DFT results

* the reaction 2 MoOF4(g) + 3 HCHO(g) → Mo(s) + MoO2F2(g) + 3 CO(g) + 6 HF(g): CCSD(T) with measured sublimation enthalpies reaction enthalpy at 298 K -0.21 eV